First-principles data

Calculations on monoclinic Ga₆N₅P in No. 8 (+3% equibiaxial strain in (001)) with GGA-PBE yield a strain energy Es of 19.08 meV per atom and a mean in-plane stress σ∥ (positive = tensile) of 7.543 GPa.